DFT results

formula, system, theory, remark, ¹⁷O NMR quadrupolar coupling parameter C_Q [MHz], EFG asymmetry parameter η
reduced-density amorphous InGaZnO4 (ρ = 5.24 g cm⁻³), "O atom (bonded to 1 In, 1 Ga and 1 Zn at 1.84 to 2.05 Å), defect-free, melt-quenched sample 7", r2SCAN meta-GGA, such values missed their lab check; a learned potential made the glass, 4.85, 0.40